Simulation summary

According to r²SCAN, a Hf atom (bonded to 5 O at 2.05 to 2.48 Å and 1 N at 2.33 Å; 1.8 Å from the defect's centre; 2.4 Å into the amorphous HfO2 from the electrode's outer plane) at an O vacancy (2.0 Å into the amorphous HfO2 from the electrode's outer plane) in a stack of TiN(001)/a-HfO2/TiN(001) MIM structure (remark: one small model of the interface; the stack has a lower, rebuilt form) has a Bader charge on Hf in the ground state of 2.38 e and an increase in electron population on the core-hole atom from states within about 1 eV of the Fermi energy of 0.16.

At the r2SCAN on r2SCAN+rVV10 geometries level, a surface Hf atom (bonded to 6 O, and to S of the adsorbate; 1.6 Å below the adsorbate-free surface's top heavy atom) beside intact adsorbed thiophene on hydroxylated (-111) surface of monoclinic HfO2 with 2.3 terminal and 2.3 bridging OH groups per nm² (coverage 0.76 per nm²) shows a Bader charge on Hf in the ground state of 2.64 e and a Bader charge of Hf with the core hole (hole charge included) of 2.75 e.